DFT results

Within r2SCAN+rVV10, the reaction PH2C(CH3)3(g) → PH2* + C(CH3)3* (dissociative adsorption) at the two atoms of one dimer (bare Ge and bare Ge) on H-terminated Ge(001)-(2×1) except at the reaction site (2.56 nm² cell) is found to have a ZPE shift of the initial-state adsorption energy (before reaction) of 0.03 eV and a zero-point energy correction to the reaction energy from the separated reactants to the product of -0.02 eV.
Within RPBE on r2SCAN geometries, Re migration by the interstitial mechanism in TaN (space group P-62m) (remark: not checked against measurements; may not be converged with the cell's size) is found to have a formation energy of the highest transition state for Re migration, referenced to bulk Re of 11.16 eV.
Within HSE06 ΔSCF on r2SCAN+rVV10 geometries, a surface Ga atom (bonded to 3 N, and to W of the adsorbate; level with the adsorbate-free surface's top heavy atom) beside intact adsorbed W(CO)6 on clean GaN(10-10) (coverage 1.01 per nm²) (remark: its lab check passed, but had no case like this; at best metastable, as a reacted form is lower) is found to have a Ga 2p3/2 relative binding energy (substrate line set to zero) of 1.04 eV.
V_O + N near the interface of o-HfO2(100) on amorphous SiO2 (0.3 Å into the orthorhombic HfO2 from interface 1) was studied in HSE06 (remark: one site in one model; the defect moves or rebonds away from this site; this method missed its lab check), where its isotropic part of the 14N hyperfine tensor at the atom with the largest spin, charge state +3 equals 28.9 MHz.
Within PBE0-D3(BJ)//ωB97X-D3(BJ), the reactant complex of the gas-phase abstraction Ir(MeCp)(chd) + F → Ir(cyclo[CH2CHCHCHCHCH])(MeCp) + HF (doublet; chd: 1,3-cyclohexadiene) (remark: not checked against measurements) is found to have an enthalpy change from the free reactants at 298 K of -209.4 kJ/mol.
Within r²SCAN, an O atom (bonded to 1 In and 2 Ga; 2.70 Å from the defect) at an O vacancy holding two H (charge +2; as one H on metal and a hydroxyl; the missing O was bonded to 2 In and 2 Ga; nearest metals Ga at 1.7 Å, In at 2.3 Å, In at 2.4 Å, Ga at 2.6 Å and In at 3.5 Å) in amorphous In-Ga-Zn-O (In:Ga:Zn = 3:2:1) (remark: such values missed their lab check; a learned potential made the glass) is found to have a ¹⁷O NMR quadrupolar coupling parameter C_Q of 4.15 MHz and an EFG asymmetry parameter η of 0.49.
Within transition-state theory with Eckart tunneling on ωB97M-V//ωB97X-D3(BJ), the gas-phase protolysis RuH(O)F3 + H2 → RuH2(O)F2 + HF (remark: this method missed its lab check on rates; a species has a lower, rearranged form) is found to have a log10 of the high-pressure-limit rate constant (cm³ molecule⁻¹ s⁻¹) at 100 °C of -27.2, a log10 of the high-pressure-limit rate constant (cm³ molecule⁻¹ s⁻¹) at 200 °C of -24.0, a log10 of the high-pressure-limit rate constant (cm³ molecule⁻¹ s⁻¹) at 300 °C of -21.9 and a log10 of the high-pressure-limit rate constant (cm³ molecule⁻¹ s⁻¹) at 400 °C of -20.4.
A Hf atom (in C8H26HfN4; bonded to 4 N, and to 2 O of the surface) of reacted Hf(NMe2)4 (turned into C8H26HfN4 (with H2 from the slab, on O)) on hydroxylated monoclinic ZrO2(001), with 7.5 bridging OH per nm² (coverage 0.93 per nm²) was studied in r2SCAN ΔSCF on r2SCAN+rVV10 geometries (remark: its lab check passed, but had no case like this; its calibration, in a metal, may not carry over; other products may be lower; less sure for a transition metal in a compound), where its E_B(Hf 4f7/2) (adsorbate-free surface E_vac = 0, calibrated to one experimental line) equals 20.86 eV.